NpF3 (P63/mmc): theory against experiment

Lattice constant c: calculated: DFT (PBEsol) 7.186 Å | expt.: 7.288 Å (LaF3 type (tysonite))